Calculations on a freestanding NW (wire axis ∥ [0001], D = 0.59 nm) of molybdenum phosphide [P-6m2, #187] (6 atoms per repeat, as Mo3P3, 300 K, current along the wire) with PBEsol on rescaled r2SCAN geometries (remark: not checked against measurements; very sensitive to the Fermi level) yield a ballistic conductance (Fermi level shifted by -0.2 eV) of 1.00 G₀, a ballistic conductance (Fermi level shifted by -0.1 eV) of 1.00 G₀, a ballistic conductance (Fermi level shifted by +0.1 eV) of 2.06 G₀ and a ballistic conductance (Fermi level shifted by +0.2 eV) of 2.19 G₀.